First-principles data

Calculations on an interstitial carbon atom in GaAs (charge 0, spin 1, about Cs symmetry, nucleus: Ga with 1 C at 1.97 Å and 3 As at 2.43 to 2.54 Å, 1.97 Å from the atom with the most spin, the lower in isotropic coupling's size of 2 such) with HSE06 hybrid DFT (remark: the isotropic part lacks core polarization) yield a gallium-69 hyperfine parameter along the principal axis of weakest coupling of 69.0 MHz, an intermediate-magnitude principal value of the ⁶⁹Ga hyperfine tensor of 69.5 MHz and a principal value of A(⁶⁹Ga) with the greatest magnitude of 81.1 MHz.

With ωB97X-D3(BJ), we obtain for gaseous Sn(NH2)2⁺ (doublet, cation of: diamidotin) a Hirshfeld charge q(Sn) of 0.72 e, a minimum Hirshfeld fragment charge q(NH₂) of one amido ligand of -0.04 e, a max. Hirshfeld charge per NH2 ligand of 0.32 e, a net Hirshfeld spin population at the Sn site of 0.05, a lowest integrated Hirshfeld spin density on an amido (NH2) ligand of 0.03 and a maximum spin population on an individual amido ligand from Hirshfeld analysis of 0.91.

With HSE06 hybrid DFT, we obtain for a zirconium monovacancy in monoclinic HfZrO4 [Pc] (M_tot = 0 μ_B at q = 0, M_tot = 1 μ_B at q = -1) (remark: the same atoms are lower as another defect; a lower electronic state was found; from an extrapolated curve; such values missed their lab check) a lattice relaxation energy in charge state -1, starting from the relaxed structure of charge state 0 of 4.52 eV.

With r2SCAN-D4//ωB97X-D3(BJ), we obtain for gaseous HfF4(NH3) (name: amminetetrafluorohafnium) (remark: not checked against measurements; the ion is at best metastable; a dipole-bound anion wouldn't show in this basis) an AEA (anion consists of loosely bound fragments) of -0.31 eV.

Calculations on bis(ethylcyclopentadienyl)ruthenium adsorbed on a full inhibitor layer of thiophene (bound by thiophene → C4H3S* + ½ H2; 3.9 per nm²), less one molecule per cell, on clean TiN (100) facet (1.78 nm² slab cell, gas phase at 10 Pa) with transition-state theory on rev-vdW-DF2//r2SCAN+rVV10 (remark: not checked against measurements; with estimated vibrations) yield a log10 of the equilibrium fractional coverage of the molecular (non-dissociated) precursor state at 250 °C, ignoring its reactions of -5.5.

Calculations on Ge on Ni's site in Ni2Si [Pnma] (the 4c Ni site whose nearest neighbor is Si at 2.29 Å) with PBEsol + defect scattering theory (remark: not checked against measurements) yield an average residual resistivity per at.% over crystal directions, dilute limit of 19.5 μΩ cm per at.%.

With r2SCAN with semicore states, we obtain for a Zn atom (bonded to 4 O at 1.95 to 2.08 Å) in amorphous InGaZnO_x (In/Ga/Zn molar ratio 1/1/2) (quenched structure 6, no defects) (remark: such values missed their lab check; a learned potential made the glass) a ⁶⁷Zn C_Q of 18.2 MHz.

Calculations on the gas-phase reaction GeMe3(OSiH3) → GeMe3 + OSiH3 with a collision-limit estimate on PBE0-D3(BJ) (remark: not checked against measurements) yield a log10 of an upper bound on the high-pressure rate constant in s⁻¹ at 200 °C of -31.3, a log10 of an upper bound on the high-pressure rate constant in s⁻¹ at 300 °C of -22.6 and a log10 of an upper bound on the high-pressure rate constant in s⁻¹ at 400 °C of -16.5.